crystal, symmetry, system, theory, remark, result
ring-opening reaction of cyclo[C(C)CCHC(CC)CHCH]* to adsorbed CCHC(CC)CHCHCC over Ru(0001), -, -, r2SCAN+rVV10//rev-vdW-DF2, the same calculation in rev-vdW-DF2 missed its lab check, forward activation barrier from the adsorbed reactant 1.14 eV
second transition state in the aqueous cleavage of the Si-H bond of Si(SiH3)(OH)2-H (a cluster model of silicon) by F⁻, -, "3 further explicit waters, etchant at 1 mol/L, associative path; at this point: Si-H breaks", ωB97M-V/SMD//B3LYP-D4, -, bond order (Wiberg) of the Si–H linkage to the departing fragment 0.12; intrinsic atomic orbital partial charge on the central silicon atom 1.54 e; leaving H atom charge (IAO) -0.48 e
cubic Ir, No. 225, "decohesion between adjacent (100) planes, fracture between adjacent planes of atoms initially 1.92 Å apart", r2SCAN meta-GGA, -, bonds cut per unit area of the cleavage plane 54.2 per nm²; longitudinal stiffness coefficient C_nnnn along the plane normal n 634 GPa
C at the coincidence interface of Rh(111) with N-terminated TiN(111), -, "one solute atom per 1.00 nm², matched at 16:13 surface cells, rotated by 13.9°, TiN strained by -0.4% and -0.4%", RPBE, "the same calculation in r2SCAN missed its lab check; an idealized interface, with no sites tried inside the TiN", "Rice-Wang strengthening energy per solute atom (positive = strengthening, negative = embrittling), solute remaining on the TiN surface -0.08 eV"
two-atom system of uncharged In and Cs in free space, -, "lowest state found, impact parameter b = 0, vs. E_cm", scalar-relativistic LDA, not checked against measurements, minimum internuclear distance at a collision energy of 1 eV 2.449 Å; minimum internuclear distance at a collision energy of 3 eV 2.231 Å; minimum internuclear distance at a collision energy of 10 eV 1.916 Å; minimum internuclear distance at a collision energy of 30 eV 1.603 Å; minimum internuclear distance at a collision energy of 100 eV 1.269 Å; minimum internuclear distance at a collision energy of 300 eV 1.002 Å
Al, Fm-3m, "H migration by the interstitial mechanism, path: the lowest for long-range travel", RPBE, a rival form or path lies close; the same calculation in PBEsol missed its lab check, "lowest eigenvalue of the saddle-point elastic dipole tensor relative to the orientation-averaged ground state (positive for lattice expansion) -0.5 eV; ΔP_2 (ΔP_1 ≤ ΔP_2 ≤ ΔP_3), principal values of the saddle-point elastic dipole minus the orientation-averaged ground-state dipole, positive = expansive 0.4 eV; largest principal value of the saddle-point elastic dipole tensor relative to the orientationally averaged ground-state dipole tensor (positive for lattice expansion) 0.4 eV"
monoclinic HfO2, -, "interstitial nitrogen atom neighboring an interstitial hydrogen atom (N(i)–H(i)), spin magnetic moments of 1 and 0 μB in charge states +1 and 0, respectively, metastable in charge state 0", HISS, one charge is never the lowest (negative U), ΔQ (+1/0) 2.97 amu^½ Å; maximum displacement of any atom between the q = +1 and q = 0 geometries 0.26 Å
amorphous phase of In-Ga-Zn-O with 3:1:2 cation stoichiometry, -, "In atom (bonded to 5 O at 2.07 to 2.54 Å), no defects, quench #2", r2SCAN with semicore states, "such values missed their lab check, which had only other elements; a learned potential made the glass", indium-115 quadrupolar coupling C_Q 225 MHz
gas-phase reaction Si(CH3)3(OH) → Si(CH3)2(O) + CH4, -, -, CCSD(T)//PBE0-D3(BJ), the same calculation in ωB97M-V missed its lab check on main-group barriers, activation enthalpy at 298 K (one step) 265.7 kJ/mol
gaseous Mo(OMe)4, -, name: tetramethoxomolybdenum, ωB97X-D3(BJ), a ground state's spin is unsure, Mo–O interatomic distance (central atom to ligand) 1.860 Å; minimum bond angle θ(O–Mo–O) 95 deg; max. bond angle O-Mo-O 142 deg
elementary step Al(C2H5)2(CH3)* + * → Al(C2H5)2* + CH3* on Al-terminated Al3Ti(110), -, -, rev-vdW-DF2, this method missed its lab check, forward activation barrier from the adsorbed reactant 0.01 eV; transition-state energy referenced to the vapor-phase reactant -1.08 eV
organosilicate glass (SiCOH) with CH3/Si = 1 (Si22C22O33H66 model), -, "one Xe atom, guest at the saddle point, in the migration bottleneck of one glass model, centred 1.77 Å from the nearest atom before gas insertion, tightest contact Xe to H 2.82 Å", r2SCAN+rVV10, the glass is a bond-switching model, rigid-host harmonic ω_max of the guest 70 cm⁻¹; rigid-host harmonic frequency ω of guest mode 2 (in descending order of frequency) 50 cm⁻¹
"amorphous Si3N4 film surface with NH2 and NH site densities of 4.3 and 4.3 nm⁻², respectively", -, "reaction N-H* + Ru(tmm)(CO)3 → N-Ru(CO)3(tmm·H)* (Ru(tmm)(CO)3 = tricarbonyl(trimethylenemethane)ruthenium) at a full inhibitor layer of pivalic acid (bound by tBuCOOH + NH2* → C5H9O2* + NH3; 3.4 per nm²), cell footprint 1.16 nm², gas pressure set to 10 Pa", transition-state theory on r2SCAN+rVV10, "not checked against measurements; from a constrained structure, not a true saddle; its edge-sharing tetrahedra may be unusually reactive; one patch of a glass that a learned potential made; the slab has a lower form; with estimated vibrations", log10 of the prefactor of the reaction from the adsorbed state in s⁻¹ at 250 °C 13.2
low quartz (SiO2), -, "interstitial platinum atom (Pt(i)), charge -1, spin 1/2, about C1 symmetry, nucleus: O with 2 Si at 1.61 Å, 2.81 Å from the atom with the most spin", DD-PBE0 on HSE06 geometries, this charge is never the stable one, ¹⁷O hyperfine coupling (A_xx + A_yy + A_zz)/3 -8.54 MHz; anisotropic ¹⁷O hyperfine coupling constant b (A∥ = a + 2b) -1.23 MHz; e²qQ/h for ¹⁷O -5.89 MHz; atomic spin population (Voronoi partitioning) 0.013 electrons
low-density a-InGaZnO4 model with ρ = 5.53 g·cm⁻³, -, "Ga atom (bonded to 4 O at 1.82 to 1.90 Å), no defects, quench #8", HSE06 on r2SCAN geometries, such values missed their lab check; a learned potential made the glass, ⁷¹Ga quadrupole coupling constant (C_Q) 21.4 MHz
the aqueous equilibrium [Zr(OH)4(H2O)2] + NH3 ⇌ [Zr(NH3)(OH)4(H2O)] + H2O, -, -, PBE0-D3(BJ)/SMD//B3LYP-D4 with no outer waters, "not checked against measurements, and ωB97M-V/SMD's mean absolute error on binding constants is 8.1 log units", log K value for the reaction at 25 °C 3.0
AlN(10-10) with adsorbed NH2 (one per top Al) and H (one per top N), -, "reaction N-AlEt2* + NH3 + NH3 → N-AlEt(NH2)* + C2H6 + NH3 (co-reactant's ligand exchange; following N-H* + AlEt3 → N-AlEt2* + C2H6; the grafted Al is bonded to one N and one NH2 of the surface), cell cross-section 0.93 nm² parallel to the surface", HSE06-D3(BJ)//r2SCAN+rVV10, not checked against measurements, "E_coads of both molecules before reaction, negative = bound -0.86 eV; reaction energy ΔE, separated reactants → separated products -0.63 eV; reaction energy at the most stable site found, from separated reactants to separated products -1.24 eV; reaction energy from separated reactants to adsorbed products, before desorption -1.44 eV; total E_des of the two product gases 0.82 eV"
the reaction N2H4* + O* → NH2NH* + OH* on Mo(110) precovered with 6.2 O per nm², -, 1.12 nm² cell, r2SCAN+rVV10//rev-vdW-DF2, the same calculation in rev-vdW-DF2 missed its lab check on clean surfaces' barriers, activation energy relative to the separately adsorbed reactants 0.84 eV; reverse activation energy relative to the separately adsorbed products 1.43 eV; difference in gas-referenced transition-state energy between the covered and clean surfaces (covered − clean) 0.48 eV
the aqueous cleavage of the Si-N bond of Si(OH)3-NHCH3 (a cluster model of SiCN) by F⁻, -, "3 further explicit waters, etchant at 1 mol/L, an alternative to the lowest path found, associative path", PBE0-D3(BJ)/SMD//B3LYP-D4, this method missed its lab check; ωB97M-V's Si-N barriers are far below those from measured etch rates, activation free energy at 25 °C (largest rise from the reactants or any earlier minimum) 56.9 kJ/mol
amorphous In-Ga oxide (In:Ga = 1:1), -, "O atom (bonded to 2 In and 1 Ga at 1.88 to 2.19 Å), defect-free, quenched sample 2", r2SCAN meta-GGA, such values missed their lab check; a learned potential made the glass, NQCC C_Q for ¹⁷O 5.54 MHz; electric field gradient asymmetry parameter 0.34
wurtzite GaN doped with 4.17% B on the cation sites, -, "(0001) film, biaxial strain ε = 0%, one quasi-random cation arrangement in a Ga46B2N48 cell", r2SCAN+rVV10, -, volumetric mass density 6.116 g/cm^3; effective frequency of polar phonons polarized perpendicular to c 562 cm⁻¹; effective polar optical phonon frequency parallel to the c axis 541 cm⁻¹
gaseous B(vinyl)3, -, name: trivinylborane, CCSD(T)//ωB97X-D3(BJ), not checked against measurements, vertical ionization energy 10.03 eV; adiabatic ionisation energy 9.21 eV; EA (vertical) 0.38 eV; adiabatic electron affinity 0.62 eV; E(neutral) − E(anion) at the anion's equilibrium geometry 0.60 eV
cubic CoSi2, No. 225, "hydrogen atoms inserted at random interstitial positions, 5.8 defects per 100 lattice sites", r2SCAN on PBEsol geometries, -, approximate Co share of the projected DOS at the Fermi level 78 %; approximate Si share of the projected DOS at the Fermi level 22 %; approximate H share of the projected DOS at the Fermi level 0.0 %
gaseous AlCl2, -, name: aluminium dichloride, B2GP-PLYP-D3(BJ)//ωB97X-D3(BJ), -, adiabatic ionisation energy 7.81 eV